Calculated properties

According to r²SCAN, Sc$_5$Ni$_4$Cu [P4/mmm] has a states at the Fermi level per eV per atom of its element (Sc 3d) of 0.61, a states at the Fermi level per eV per atom of its element (Ni 3d) of 0.49 and a states at the Fermi level per eV per atom of its element (Cu 3d) of 0.11.

At the r²SCAN level, BaRhGa$_4$ [Pmma] shows a states at the Fermi level per eV per atom of its element (Ba 5d) of 0.34, a states at the Fermi level per eV per atom of its element (Rh 4d) of 0.37, a states at the Fermi level per eV per atom of its element (Ga 4s) of 0.044 and a states at the Fermi level per eV per atom of its element (Ga 4p) of 0.28.

According to r²SCAN, Ca2Zn2Sn [Cmmm] has a states at the Fermi level per eV per atom of its element (Ca 3d) of 0.41, a states at the Fermi level per eV per atom of its element (Zn 3d) of 0.005, a states at the Fermi level per eV per atom of its element (Sn 5s) of 0.038 and a states at the Fermi level per eV per atom of its element (Sn 5p) of 0.33.

According to r²SCAN, LaYInAl [F$\bar{4}$3m] has a states at the Fermi level per eV per atom of its element (La 5d) of 0.43, a states at the Fermi level per eV per atom of its element (La 4f) of 0.090, a states at the Fermi level per eV per atom of its element (Y 4d) of 0.49, a states at the Fermi level per eV per atom of its element (In 5s) of 0.054, a states at the Fermi level per eV per atom of its element (In 5p) of 0.18 and a states at the Fermi level per eV per atom of its element (Al 3p) of 0.21.

At the r²SCAN level, La$_4$O$_3$N [Pm$\bar{3}$m] shows a states at the Fermi level per eV per atom of its element (La 5d) of 0.54, a states at the Fermi level per eV per atom of its element (La 4f) of 0.14, a states at the Fermi level per eV per atom of its element (O 2p) of 0.041 and a states at the Fermi level per eV per atom of its element (N 2p) of 0.075.

At the r²SCAN level, ErZn$_2$ [Imma] shows a states at the Fermi level per eV per atom of its element (Er 5d) of 0.95 and a states at the Fermi level per eV per atom of its element (Zn 3d) of 0.012.

According to r²SCAN, YZrNi$_{10}$ [Pmmm] has a states at the Fermi level per eV per atom of its element (Y 4d) of 0.27, a states at the Fermi level per eV per atom of its element (Zr 4d) of 0.49 and a states at the Fermi level per eV per atom of its element (Ni 3d) of 0.66.

According to r²SCAN, Ca2Cu4Zn3Ga [P-4m2] has a states at the Fermi level per eV per atom of its element (Ca 3d) of 0.50, a states at the Fermi level per eV per atom of its element (Cu 3d) of 0.087, a states at the Fermi level per eV per atom of its element (Zn 3d) of 0.008, a states at the Fermi level per eV per atom of its element (Ga 4s) of 0.040 and a states at the Fermi level per eV per atom of its element (Ga 4p) of 0.75.